Simulation summary

Formula	Symmetry	Functional	Atomic volume [Å^3/atom]
ClN3Pb	P21/m, monoclinic	PET-OMAD-S (machine-learned potential)	16.7